Computed values

## TiV5Sn2 (space group P-4m2), Al-for-Sn substitution (Al_Sn), substituted fraction x = 1/8
PBEsol results
ΔE_sub: 0.03 eV

## Ta3Nb3AsP5 (space group P1), Hf-for-Ta substitution (HfTa) (next to 4 As and 2 P), substituted fraction x = 1/12
HSE06 results
ΔE_sub: -0.30 eV

## silver(III) fluoride (AgF3) (space group Im-3), Cl-for-F substitution (ClF), substituted fraction x = 1/24
PBEsol results
ΔE_sub: 1.13 eV

## Sr3Pt4Ge2 (space group C2/m), La substituting for Sr (12-fold site), 1 in 9
r²SCAN results
ΔE_sub: -0.73 eV

## AlB2-type TaB2 (space group P6/mmm), Hf substituting for Ta, 1 in 8
LDA results
remark: doubtful: it includes the strain energy of another functional's geometry
ΔE_sub: -1.16 eV

## Ge3SeTe2 (space group P3m1), S substituting for Se, 1 in 4
PET-OMAD-S (machine-learned potential) results
ΔE_sub: 0.05 eV

## stannous selenide (SnSe) (space group I4/m), Bi-for-Sn substitution (BiSn), substituted fraction x = 1/12
LDA results
remark: doubtful: it includes the strain energy of another functional's geometry
ΔE_sub: 0.68 eV

## CaMg2Cu2 (space group I4/mmm), Co-for-Cu substitution (CoCu), substituted fraction x = 1/10
HSE06 results
remark: doubtful: it includes the strain energy of another functional's geometry
ΔE_sub: 1.75 eV

## Y3Ag3Ga8 (space group C2/m), Lu-for-Y substitution (LuY) (17-fold site), substituted fraction x = 1/6
PET-MAD-S 1.6 (machine-learned potential) results
ΔE_sub: 0.37 eV

## MgIn2Ga2 (space group P4/mbm), Tl substituting for In, 1 in 12
MACE-MPA-0 (machine-learned potential) results
ΔE_sub: 0.14 eV

## CdGaSbTe (space group R3m), Al-for-Ga substitution (AlGa), substituted fraction x = 1/7
WC results
remark: doubtful: it includes the strain energy of another functional's geometry
ΔE_sub: -0.13 eV

## PtAg3 (space group Pm-3m), Au-for-Ag substitution (AuAg), substituted fraction x = 1/24
PET-MAD-S 1.6 (machine-learned potential) results
ΔE_sub: -0.05 eV

## 1T-SiTe2 (space group P-3m1), Bi substituting for Te, 1 in 36
PET-OMat-S (machine-learned potential) results
remark: doubtful: it includes the strain energy of another functional's geometry
ΔE_sub: 0.69 eV

## Ti3Ir2Sn3 (space group P-62m), Hf-for-Ti substitution (HfTi), substituted fraction x = 1/9
r2SCAN-L results
remark: doubtful: it includes the strain energy of another functional's geometry
ΔE_sub: -0.08 eV

## Pt2Cu3 (space group P42/m), Ga-for-Pt substitution (GaPt), substituted fraction x = 1/12
PBEsol results
ΔE_sub: -0.98 eV

## Ba4SiCl4 (space group C2/m), La-for-Ba substitution (LaBa) (next to 4 Cl and 2 Si), substituted fraction x = 1/12
r²SCAN results
remark: doubtful
ΔE_sub: 0.35 eV

## LaZnIn (space group P63mc), Ag-for-Zn substitution (AgZn), substituted fraction x = 1/8
LDA results
remark: doubtful: it includes the strain energy of another functional's geometry
ΔE_sub: 0.31 eV

## RbKNaSb (space group F-43m), P-for-Sb substitution (PSb), substituted fraction x = 1/8
PBEsol results
ΔE_sub: 0.91 eV

## TaNb2Rh3 (space group P4/mmm), vanadium-for-Ta substitution, substituted fraction x = 1/4
r2SCAN+rVV10 results
ΔE_sub: 0.22 eV

## NbPt (space group P4/mmm), Mn-for-Nb substitution (MnNb), substituted fraction x = 1/16
PBEsol results
ΔE_sub: 0.96 eV

## GeSi11 (space group R3), In-for-Ge substitution (InGe), substituted fraction x = 1/4
LDA results
remark: doubtful: it includes the strain energy of another functional's geometry
ΔE_sub: 1.12 eV

## TaNbN (space group P-3m1), Zr-for-Nb substitution (ZrNb), substituted fraction x = 1/8
r2SCAN-L results
remark: doubtful: it includes the strain energy of another functional's geometry
ΔE_sub: -0.63 eV

## indium monoantimonide (InSb) (space group P3m1), S-for-Sb substitution (SSb), substituted fraction x = 1/18
PBEsol results
remark: doubtful
ΔE_sub: -0.34 eV

## Cu2ZnGeTe4 (space group I-4), Pt substituting for Zn, 1 in 4
r²SCAN results
ΔE_sub: 1.06 eV